Calculated properties

- AgCdI3 [C2/m]: DFT (r2SCAN) ΔEf -0.68 eV per atom
- MoSi2-type PdTi₂ [I4/mmm, No. 139]: optB86b-vdW ΔEf -0.46 eV per atom
- CuBO₂ [C2/m, No. 12]: hybrid DFT (HSE06) ΔEf -1.66 eV per atom
- chalcopyrite copper aluminum sulfide: DFT (r2SCAN) ΔEf -0.99 eV per atom
- Co₆MoNb [P4/mmm, No. 123]: SOGGA ΔEf -0.08 eV per atom
- AgSbSn₂ [P4/mmm, No. 123]: PET-OMat-S (machine-learned potential) ΔEf 0.10 eV per atom
- BaAg2Ga2 [I4/mmm]: r2SCAN+SOC ΔEf -0.32 eV per atom
- BeK₄As₂ [R-3m, No. 166]: GAM (remark: doubtful: it includes the strain energy of another functional's geometry) ΔEf -0.13 eV per atom
- ZnPd₅Hf [P4/mmm, No. 123]: hybrid DFT (HSE06) ΔEf -0.77 eV per atom
- Al7P4As3 [R3]: AM05 (remark: doubtful: it includes the strain energy of another functional's geometry) ΔEf -0.47 eV per atom
- Bi₃AgS₆ [P-1, No. 2]: DFT-PBEsol ΔEf -0.23 eV per atom
- InCuPt₂ [I4/mmm, No. 139]: DFT (r2SCAN) ΔEf -0.44 eV per atom